Calculated properties

At the HSE06+D3(BJ) level, monoclinic C₂₉H₂₃OP in Cc (at 2 GPa) (remark: doubtful: the cell isn't fully relaxed) shows a frequency of the lowest Γ-point optical mode (negative values denote imaginary frequencies) of 38.57 cm^-1. At the HSE06+D3(BJ) level, monoclinic acetonitrile (C₂H₃N) in P2₁/c (at 3 GPa) shows a calculated lowest direct bandgap of 8.013 eV and a directional harmonic mean hole mass ⟨1/mh*⟩⁻¹ of 3.052 m₀. At the AM05 level, chalcopyrite silver gallium selenide shows a calculated electronic band gap of 0.35 eV. As measured, AgGaSe2 (I-42d) has a band gap of 1.83 eV (chalcopyrite, 300 K). According to BLYP, trigonal Li₂VF₆ in P3̄1m has an electronic DOS in a window of about ±0.2 eV centered on the Fermi energy of 0.636 states/eV per atom, a spin polarization near the Fermi level of 100 % and a largest atomic spin magnetic moment of 0.948 μ_B. At the HSE12s level, CO2 in Pbcn shows an average electron effective mass of 0.70 m₀. At the TM level, LaMn2Si2N in Cmmm (-0.5% uniaxial strain along [100]) shows a net spin moment of 0.00 μB per atom. At the HSE06 level, LaHfPO6 in P312 (on the lattice of LaHfSbO6) shows an average electron effective mass of 0.55 m₀. At the HSE06 level, cubic molybdenum monocarbide (MoC) in F4̄3m shows a calculated electronic band gap of 0.00 eV. Measurements on MoC (NaCl type, Fm-3m) find a band gap of 0 eV (a metal, no gap). At the rev-vdW-DF2 level, H4GeNBr3 in R3 (remark: doubtful: it relaxed to a cell whose proportions differ from the given one's by over 8%; without LO-TO splitting) shows a maximum zone-center phonon frequency (no LO-TO splitting) of 3242 cm^-1. At the mBEEF level, rhombohedral VPbO₂ in R3̄m shows a net spin moment of 0.46 μB per atom. At the r²SCAN level, monoclinic SrPbHgO₂Cl₂ in Cm shows a calculated electronic band gap of 3.24 eV. At the MACE-MPA-0 (machine-learned potential) level, orthorhombic RuCo₂CuNiAl₅ in Amm2 (remark: without LO-TO splitting) shows a maximum zone-center phonon frequency (no LO-TO splitting) of 367 cm^-1. According to PBEsol, monoclinic CsPF₄ in C2 has a volume of 20.8 Å3/atom. At the PBEsol level, NbCoSi in R-3m shows a ΔHf of -0.23 eV/atom. According to PBEsol, rhombohedral SrPd₄O₈ in R3̄m has a volume of 14.8 Å3/atom. According to r²SCAN, monoclinic Mg₆S₅Se in C2/m has a B0 of 78 GPa. At the SevenNet-0 (machine-learned potential) level, rhombohedral MnInAsSe in R3m (remark: not the ground state) shows an elastic stiffness constant C44 of 13.69 GPa, a Hill-averaged Poisson ratio of 0.350, a longitudinal wave velocity of the polycrystalline aggregate of 3.771 km/s, a transverse elastic wave velocity in the polycrystal of 1.813 km/s and an elastic Debye temperature θD of 200.0 K. According to DD-PBE0, 1T-platinum disulfide in P3̄m1 (+2.25% shear strain between [1-100] and [0001]) has a calculated electronic band gap of 0.96 eV. Experimentally, unstrained PtS2 (P-3m1) has a band gap of 0.95 eV. At the evGW@r2SCAN level, rhombohedral C₃H₁₂AlN in R3m shows a calculated electronic band gap of 9.96 eV. According to rMS-RPBEl, monoclinic Ta₂SnTe₆ in C2/m has an electronic DOS in a window of about ±0.2 eV centered on the Fermi energy of 0.462 states/eV per atom. At the HSE06 level, orthorhombic tungsten diphosphide (+2.4% shear strain between [100] and [001]) shows an electronic DOS in a window of about ±0.2 eV centered on the Fermi energy of 0.120 states/eV per atom. At the HSE06 level, monoclinic Ba₅BiAsO₂ in Cm shows an average electron effective mass of 0.79 m₀. According to GAM, triclinic Ti₂Nb₄Ni₉ in P1̄ (remark: doubtful: it includes the strain energy of another functional's geometry) has a configurational energy (Cm ordering taken as zero) of -0.200 meV per atom. At the PET-OMat-S (machine-learned potential) level, tetragonal NbMoPt₆ in P4/mmm (-1.5% biaxial strain in the (001) plane) shows an energy relative to the unstrained structure of 7.470 meV per atom and an avg. in-plane stress (+ = tension) of -5.250 GPa. At the WC level, tetragonal Cu₂HgTiS₄ in I4̄2m (+0.75% uniaxial strain along [100]) (remark: doubtful) shows a directional harmonic mean hole mass ⟨1/mh*⟩⁻¹ of 0.607 m₀. At the r2SCAN+D3(BJ) level, Ti₂GaN MAX phase shows a volume of 12.7 Å3/atom. At the HSE06 level, hexagonal V₂MoSe₆ in P6̄m2 (+2% uniaxial strain along [11-20]) shows a net spin moment of 0.22 μB per atom. At the CHGNet 0.3.0 (machine-learned potential) level, monoclinic Ba₂LaTaO₆ in C2/m (+1% uniaxial strain along [100], other dimensions held) shows an energy relative to the unstrained structure of 0.835 meV per atom and an axial stress under uniaxial loading (tensile positive) of 1.632 GPa. At the OFR2 level, rhombohedral HfTi₃C₂N₂ in R3̄m shows a ΔHf of -1.51 eV/atom. At the PBEsol level, trigonal V₄TiSSe₉ in P3m1 (remark: doubtful: it includes the strain energy of another functional's geometry) shows a ΔHf of -0.80 eV/atom. According to PBEsol, tetragonal Sr₄Sc₂C in I4₁/amd (at 1.5 GPa) has an electronic DOS in a window of about ±0.4 eV centered on the Fermi energy of 1.996 states/eV per atom. According to HSE06, hexagonal Fe₆BP₂ in P6̄2m (spins ferromagnetic) has a calculated electronic band gap of 0.00 eV.